Simulation summary

Formula	Case	Functional	Average Bader charge on the bonded Cl neighbours prior to recoil [e]
initially bare Al(111), then modified (added Cl: 3.6 per nm²)	recoil ejection of AlCl from the surface, kick along the outward normal to the group fragment of 1 Al and 1 Cl as a whole, which has 2 Al-Al and 2 Al-Cl bonds to the surface and whose Al lies 1.65 Å below the highest atom, 0.83 nm² cell at 0 K	r²SCAN	-0.87